Calculated properties

According to r2SCAN+rVV10, a substrate-free HfO₂ film 8 cation layers thick, cut parallel to the (100) plane of the tetragonal P42/nmc crystal (indexed with a = 3.6 Å, b = 3.6 Å, c = 5.2 Å, clean slab biaxially strained by -3%) (remark: not checked against measurements) has an excess energy of the equally strained parent bulk over the zero-strain bulk monoclinic polymorph (P21/c) of 194.4 meV per cation.

At the one-shot HSE06 on r2SCAN+rVV10 orbitals and geometries level, a substrate-free Hf₀.₅Zr₀.₅O₂ film 8 cation layers thick, cut parallel to the (100) plane of the tetragonal P42/nmc crystal (Miller indices referred to a 3.6 × 3.6 × 5.2 Å cell, alternating Hf and Zr planes, under +3% biaxial strain, clean surfaces) (remark: not checked against measurements) shows an excess energy of the equally strained parent bulk over the zero-strain bulk monoclinic polymorph (P21/c) of 157.7 meV per cation.

At the LDA on r2SCAN+rVV10 geometries level, a free-standing (010) film of 6 cation layers cut from polar orthorhombic (Pca21) ZrO2 (polar axis c, at +3% biaxial strain, bare) (remark: not checked against measurements) shows an excess energy of the equally strained parent bulk over the zero-strain bulk monoclinic polymorph (P21/c) of 153.8 meV per cation.